First-principles data

Q: What does DFT (r2SCAN) give for the pyrochlore NaSbO3(331) surface (remark: may be polar)?
A: The surface energy per unit area is 1.48 J/m².

Task: estimate the r2SCAN+rVV10 result for the (100) surface of BaHgSnTe4 (barium mercury tin telluride) (P4/nbm, #125).
Answer: valence band maximum below the vacuum level 5.44 eV

Q: What does DFT (r2SCAN) give for the (0001) surface of Cr2Mn3H5 (P-3m1)?
A: The surface energy per unit area is 1.15 J/m².

Q: What does DFT (r2SCAN) give for Ir2O3F (R-3m, #166) (remark: the magnetic order is undecided)?
A: The net magnetization is 0.07 μ_B/atom.

Q: What does r2SCAN+rVV10 give for Al2GeSb2 (P63/mmc, #194)?
A: The cell volume per atom is 26.1 Å^3/atom.

Task: estimate the DFT (r2SCAN) result for the Ti-Ta-V-Cr compound TiTa2VCr5 (R-3m, #166).
Answer: formation energy 0.02 eV atom⁻¹

Q: What does DFT (r2SCAN) give for FeGe2 (iron germanide) (C2/m, #12)?
A: The mass density is 6.88 g/cm3, the ΔE vs. competing phases is 245 meV atom⁻¹, the E_coh per atom is 3.93 eV atom⁻¹ and the electronic density of states at the Fermi level N(EF) is 0.54 per eV per atom.
When FeGe2 (tetragonal, I4/mcm) is measured, the density is 7.7 g/cm³.

Q: What does DFT (r2SCAN) give for the Hf-Zr-Mo-Mn compound Hf2Zr2Mo3Mn5 (P-6m2, #187)?
A: The mass density is 8.96 g/cm3, the ΔE vs. competing phases is 15 meV atom⁻¹, the E_coh per atom is 4.92 eV atom⁻¹ and the electronic density of states at the Fermi level N(EF) is 0.80 per eV per atom.

Q: What does DFT (r2SCAN) give for Sr3RuO5 (strontium ruthenium oxide) (P4/nbm, #125)?
A: The mass density is 5.58 g/cm3, the ΔE vs. competing phases is 34 meV atom⁻¹, the E_coh per atom is 5.34 eV atom⁻¹ and the electronic density of states at the Fermi level N(EF) is 0.19 per eV per atom.

Task: estimate the DFT (r2SCAN) result for HgCd2Te3 (mercury cadmium telluride) (Imm2, #44).
Answer: formation energy -0.44 eV atom⁻¹

Q: What does DFT (r2SCAN) give for the (120) surface of MoN9 (molybdenum nitride) (I4/m, #87)?
A: The electron work function is 4.17 eV.

Task: estimate the DFT (r2SCAN) result for Mn4N3 (C2/m).
Answer: mass density 6.04 g/cm3, ΔE vs. competing phases 6 meV atom⁻¹, E_coh per atom 4.48 eV atom⁻¹ and electronic density of states at the Fermi level N(EF) 0.31 per eV per atom